Calculated properties

Q: What does RPBE//rev-vdW-DF2 give for the H-transfer step from adsorbed SiH4 to the Mo(110) surface, SiH4* → SiH3* + H* (remark: it probably has a faster way to split; no saddle was found on the path)?
A: The peak energy of the proposed reaction pathway with respect to the adsorbed reactant is 0.00 eV and the maximum energy along the proposed reaction path, relative to the gas-phase reactant is -1.83 eV.